[DFT (r2SCAN)] O-vacancy–2H complex near the interface of an orthorhombic Hf0.5Zr0.5O2(100) layer on amorphous SiO2, in orthorhombic Hf0.5Zr0.5O2, 3.0 Å from interface 1 (remark: one site in one model; a nearby site is lower; a lower state of another sort isn't counted; the passivant doesn't stay bonded at the defect; its depth differs with its charge; not checked against measurements): binding energy (positive if bound) relative to 2 separate atoms of interstitial H 6.2 Å into the orthorhombic Hf0.5Zr0.5O2 (Fermi level at the VBM of orthorhombic Hf0.5Zr0.5O2) = 0.03 eV